Computed values

BeHgCdS3 in #44 by r2SCAN (remark: without LO-TO splitting) → top zone-centre optical mode 518 cm⁻¹